DFT results

* strontium zinc nitride (Sr2ZnN2) (I4/mmm), neutral N vacancy, N-rich conditions: r²SCAN E_f 1.9 eV
* potassium lanthanum oxide (KLaO2) (R-3m), neutral O vacancy, O-rich conditions: HSE E_f 6.5 eV
* barium gadolinium nickel oxide (BaGd2NiO5) (Immm), neutral Gd vacancy, Gd-rich conditions: r²SCAN E_f 8.9 eV
* UNi4Zn (F-43m), neutral Zn vacancy, Zn-rich: r²SCAN E_f 1.2 eV
* magnesium aluminum molybdenum nitride (Mg3AlMo4N8) (P6_3/mmc), neutral N vacancy, N-rich conditions: r²SCAN E_f 2.0 eV
* strontium niobium oxide (Sr2Nb5O9) (P4/mmm), neutral O vacancy, O-rich conditions: r²SCAN E_f 6.2 eV
* ZrAu4 (Pnma), neutral Zr vacancy, Zr-rich: r²SCAN E_f 3.1 eV
* Al2Si2O7 (C2/c), neutral Al vacancy, Al-rich conditions: r2SCAN+rVV10 E_f 14.0 eV
* yttrium tantalum nitride (YTa2N4) (Cmcm), neutral N vacancy, N-rich conditions: r²SCAN E_f 3.3 eV
* GaGeTe (R-3m), neutral Te vacancy, Te-rich: r2SCAN+D4 E_f 2.8 eV
* zirconium niobium nitride (ZrNb3N4) (P-6m2), neutral N vacancy, N-rich conditions: r²SCAN E_f 4.1 eV
* ErPd3Zn2 intermetallic (P6_3/mmc), neutral Zn vacancy, Zn-rich conditions: r²SCAN E_f 1.5 eV